formula  space group  case  theory  remark  result
Ba1 Ca3 S4  Cmmm  [001], [100] shear strain component = +4.5%  HSE06+BSE  -  refractive index at 589 nm with excitons 2.422
Co1 Ga1 Os1 Ti1  F-43m  -  GGA-PBEsol  -  lowest optical phonon at the zone centre (negative if imaginary) 212.5 cm⁻¹
Cs2Mg2SnTe4  C2/m  -  r²SCAN  -  mean distance from the Mg site to its 4 nearest neighbours 2.824 Å
As1 B4 P3  P-43m  -  PET-OMAD-S (machine-learned potential)  -  longitudinal speed of sound in a polycrystal 9.384 km/s; transverse speed of sound in a polycrystal 5.888 km/s; elastic Debye temperature 842.4 K
As1 Cu1 Ga2 S2  I-4m2  -  r²SCAN  doubtful  lattice thermal conductivity along the c axis at 300 K 8.008 W/(m K)
CH₃Cl  Cmc2₁  -  PET-OMat-S+D3(BJ) (machine-learned potential)  without LO-TO splitting  highest zone-center phonon frequency 3099 cm⁻¹
Ba3 La4 O9  R3  -  GGA-PBEsol  -  volume 19 Å³ per atom
Al1 B2 Ga1 N4  Pm  (010) biaxial strain, ε = -3%  HSE  -  volume 8 Å³ per atom
Ba4CaS5  R-3m  -  r²SCAN  -  formation energy -2.4 eV per atom
C1 Hf2 N1 Ti1  R3m  -  optB86b-vdW  -  density of states within about 0.2 eV of the Fermi level 0.679 states/eV per atom
Al1 In1 S2  Cm  -  HSE  -  calculated smallest direct gap 1.551 eV
Co1 Cr3 Nb2  R-3m  -  HSE03  -  volume 13 Å³ per atom
BaTiP2  R-3m  -  HSE  -  volume 22 Å³ per atom
Y2Cu2Te  P-6m2  -  PET-OMat-S (machine-learned potential)  -  formation energy -0.7 eV per atom
AgTlGeSe4  I-4  -  r²SCAN  without LO-TO splitting  highest zone-center phonon frequency 269 cm⁻¹
P2 Pb1 Zn1  I-42d  -  GGA-PBEsol  -  bulk modulus 64 GPa